- orthorhombic intermetallic NbWIr2 in Pmmm: SCAN mean density of states in a window of roughly ±0.2 eV centred on E_F 0.605 states/eV per atom, mean Fermi speed 6.296 10⁵ m/s